Calculated properties

At the PBE level, rutile SnO2 (P42/mnm) (+2.25% shear strain between [100] and [001]) shows a ΔE vs. the undeformed cell of 1.691 meV per atom and a shearing stress of 1.906 GPa.